Calculated properties

r2SCAN predicts that the (001) surface of AgHfTe [P4/nmm] (slab: large) has a H adsorption energy (r2SCAN) of -0.39 eV, a Cl adsorption energy (r2SCAN) of -1.78 eV and a hydrogen adsorption energy minus chlorine adsorption energy with the r2SCAN meta-GGA functional of 1.38 eV.
r2SCAN gives the (001) surface of Ca2CuO3 [Immm] an IP of 3.21 eV.
r2SCAN predicts that TlLaCu₆Al₈O₂₄ [Pm3̄] has a heat of formation of -2.16 eV atom⁻¹.
r2SCAN gives a (101̄) slab of TlLu₇Ge₄O₂₀ [P1̄] a γ_surf of 0.89 J m⁻².
HSEsol gives Li6TlSn8Br24 [P-1] a theoretical lowest direct bandgap of 2.30 eV, a theoretical E_g^SOC of 2.29 eV, a theoretical density of 4.33 g/cm3 and an E_compound − E_competing phases of 55 meV atom⁻¹.
r2SCAN+U predicts that Sc₃TaMo₄O₂₀ [P1̄] has a rigidity modulus of 26 GPa and a modulus of elasticity of 62 GPa.
r2SCAN+U predicts that a (101̄) slab of Ti₂VO₅ [C2/c] has an anion-site hydrogen adsorption energy ΔE_ads of -0.41 eV.
r2SCAN predicts that the (107) surface of La3Pd4Sb4 [Immm] has a workfunction of 3.84 eV.
r2SCAN+rVV10 predicts that zinc hydroxyfluoride [Pnma] has a theoretical bandgap of 3.60 eV. In the lab, Zn(OH)F (Pna21) shows an optical gap of 3.6 eV (298 K, direct transition assumed in Tauc analysis, UV-Vis Tauc plot).
r2SCAN+rVV10 gives AgInHfS₄ [P4₁22] a heat of formation of -1.00 eV atom⁻¹.
r2SCAN gives Pd₅As [C2/m] a rigidity modulus of 46 GPa and a modulus of elasticity of 125 GPa.
r2SCAN predicts that TcSb2 [Pnnm] has a volume of 22.4 Å3/atom.